Computed values

- wurtzite zinc(II) oxide (No. 186), Rh_Zn defect, in its lowest form at each charge: DFT-HSE06 (remark: not checked against measurements) E_f(strained) − E_f(unstrained) for q = +1 at EF = E_VBM, hydrostatic ΔV/V0 = -1.5% 113 meV, E_f(strained) − E_f(unstrained) for q = +1 at EF = E_VBM, hydrostatic ΔV/V0 = +1.5% -113 meV, strain-induced shift in formation energy under -2% in-plane biaxial strain on (001), q = +1, EF = E_VBM 337 meV, strain-induced shift in formation energy under +2% in-plane biaxial strain on (001), q = +1, EF = E_VBM -329 meV, strain-induced shift in formation energy for the lowest-energy defect orientation, uniaxial stress along [100], -1% strain, q = +1, EF = E_VBM 62 meV, strain-induced shift in formation energy for the lowest-energy defect orientation, uniaxial stress along [100], +1% strain, q = +1, EF = E_VBM -33 meV
- w-aluminum nitride, nearest-neighbor Y_Al–Mg_Al pair, in its lowest form at each charge: DFT-HSE06 (remark: not checked against measurements) formation energy relative to the unstrained crystal at -1.5% hydrostatic volume strain, defect charge 0 327 meV, formation energy relative to the unstrained crystal at +1.5% hydrostatic volume strain, defect charge 0 -321 meV, strain-induced shift in formation energy under -2% in-plane biaxial strain on (001), charge state q = 0 842 meV, strain-induced shift in formation energy under +2% in-plane biaxial strain on (001), charge state q = 0 -898 meV, formation enthalpy change of the defect in charge state 0 with uniaxial loading along [100] to -1% strain, preferred orientation 143 meV, formation enthalpy change of the defect in charge state 0 with uniaxial loading along [100] to +1% strain, preferred orientation -165 meV